Simulation summary

CdAl2SnO6 (space group P-3m1, #164), +1.5% biaxial strain in the (0001) plane by r2SCAN+D3(BJ) → volume 11 Å³/atom
LuGa2AlS6 (space group R3, #146), +1.5% biaxial strain in the (0001) plane by rev-vdW-DF2 → mean electron effective mass 0.20 m_e
Rh3Co7 (space group P3m1, #156), -1% biaxial strain in the (0001) plane by PBEsol → net magnetic moment 1.2 μB/atom
ZnSiN2 (space group P3m1), +1% uniaxial strain along [0001], other dimensions held by GLLB-SC → computed band gap 1.8 eV
Pb2HfSnO6 (space group Pmm2) by HSE06 → computed band gap 3.5 eV
Sc3Ru2CoGe3 (space group Amm2) by PBE → formation energy -0.7 eV/atom
GdPtHgMg (space group F-43m, #216) by r²SCAN → net magnetic moment 1.8 μB/atom
Ag2HgSiTe4 (space group I-42m, #121) by r²SCAN → shear modulus (Hill average) 14.41 GPa, Young's modulus (Hill average) 39.00 GPa, elastic constant C11 56.51 GPa, elastic constant C12 37.55 GPa, elastic constant C13 38.91 GPa
Sr3VMnO8 (space group R3m, #160), +3% biaxial strain in the (0001) plane by PBEsol+U → computed band gap 1.4 eV
CdMnSeTe (space group Cm), +0.75% uniaxial strain along [100] by LDA → largest spin moment on one atom 4.178 μB
BaCaTi2O6 (space group P4/mmm), +1% uniaxial strain along [110], other dimensions held by r²SCAN → computed band gap 2.2 eV
ordered Ba0.5Sr0.5ZrO3 (space group P4/mmm, #123), +2.4% uniaxial strain along [001] by TPSS → energy relative to the unstrained cell 6.879 meV/atom, uniaxial stress, positive in tension 6.190 GPa